Computed values

rev-vdW-DF2 gives BiRh(O2CCF3)4(s) (molecular crystal, space group No. 33, 4 formula units per primitive cell) an average Rh–O bond length of 2.032 angstrom, an average Bi–O bond length of 2.428 angstrom, a mean bridged Bi-Rh distance of 2.584 Å, a shortest F···C contact between neighbouring molecules of 2.85 angstrom, a minimum intermolecular F–F distance of 2.66 angstrom and a shortest F···O contact between neighbouring molecules of 2.77 angstrom.